Computed values

Q: What does PBEsol on HSE06 geometries give for W on In's site next to a vacancy of Ga in InGaZnO4 (space group P2/m) (Ga and Zn ordered in rows, charge +2, spin 1, on the In site with 6 O at a mean 2.19 Å, about C1 symmetry, nucleus: Ga with 5 O at 1.82 to 2.16 Å, 2.16 Å from the atom with the most spin)?
A: The e²qQ/h for ⁶⁹Ga is -11.8 MHz and the site spin magnetisation (Voronoi-cell integration) is -0.007 electrons.

Task: estimate the r²SCAN+rVV10 result for the reaction Hf-O-H* + AlMe3 → Hf-O-AlMe2* + CH4 (next cycle's ligand exchange; following O-H* + HfCl4 → O-HfCl3* + HCl and then O-HfCl3* + H2O → O-HfCl2(OH)* + HCl and then O-HfCl2(OH)* + H2O → O-HfCl(OH)2* + HCl and then O-HfCl(OH)2* + H2O → O-Hf(OH)3* + HCl; the grafted Hf is bonded to one O and one OH of the surface) on hydroxylated (101) surface of α-cristobalite SiO2, 4.9 OH nm⁻², all single silanols (1.63 nm² cell) (remark: not checked against measurements).
Answer: energy of adsorption before reaction, with negative values for bound states -1.62 eV, reaction energy from separated reactants to separated products -2.23 eV, ΔE_rxn from the separated reactants to the separated products, at the most favourable site found -2.56 eV, reaction energy excluding product desorption (separated reactants to adsorbed products) -2.37 eV and E_des (product) 0.15 eV

Task: estimate the r²SCAN ΔSCF on r²SCAN+rVV10 geometries result for a C atom (bonded to 2 H and 2 C; one of 2 alike) of intact adsorbed tricarbonyl(1,3-cyclohexadiene)ruthenium on OH-terminated m-HfO2(-111) (terminal OH: 2.3 nm⁻², bridging OH: 2.3 nm⁻²) (coverage 0.76 per nm²) (remark: not checked against measurements).
Answer: core-level C 1s binding-energy shift (relative to C bonded to 2 H and 2 C in gaseous Ru(chd)(CO)3) -0.12 eV, initial-state part of the C 1s shift (relative to C bonded to 2 H and 2 C in gaseous Ru(chd)(CO)3) 0.62 eV and final-state (screening) part of the C 1s shift (relative to C bonded to 2 H and 2 C in gaseous Ru(chd)(CO)3) -0.74 eV

Q: What does r²SCAN on r²SCAN+rVV10 geometries give for a surface Ru atom (bonded to H and 9 Ru; 1.2 Å below the adsorbate-free surface's top heavy atom) beside the adsorbed product of the step SiMe3(NMe2) → SiMe3* + NMe2* on Ru(0001)-p(2×2)-O (θ = 1/4, hcp sites) (coverage 0.99 per nm²) (remark: the product may have lower forms)?
A: The Ru Bader charge (ground state) is 0.03 e and the Q_Bader of Ru (final state, incl. core-hole charge) is -0.25 e.